Calculated properties

cyclo[CH2CH2CH2CH2CH2CH2] adsorbate on the Ru/Si-terminated (110) facet of RuSi (CsCl type) | detailed balance with unit sticking on rev-vdW-DF2 (remark: this method missed its lab check on binding energies) | log10(k_des/s⁻¹) at 200 °C 9.8 | log10(k_des/s⁻¹) at 300 °C 10.8 | log10(k_des/s⁻¹) at 400 °C 11.4
SiCl4 adsorbate on the silicon-terminated (111) face of TiSi2 in the C54 structure | detailed balance with unit sticking on r2SCAN+rVV10//rev-vdW-DF2 (remark: the same calculation in rev-vdW-DF2 missed its lab check on binding energies) | log10(k_des/s⁻¹) at 200 °C 12.2 | log10(k_des/s⁻¹) at 300 °C 12.7 | log10(k_des/s⁻¹) at 400 °C 13.0